Q: What does PBEsol give for monoclinic Zr4AsSe2S3 (C2/m, No. 12)?
A: The ΔH_f is -1.5 eV per atom.